Calculated properties

- CuAu-ordered CuInS2 [P-4m2], +1% biaxial strain in the (001) plane: BEEF-vdW softest optical mode frequency at q = 0 (negative if unstable) 65.76 cm-1